Calculations on K2AgCuF6 (C2/m) with r²SCAN yield a formation energy of -2.24 eV/atom.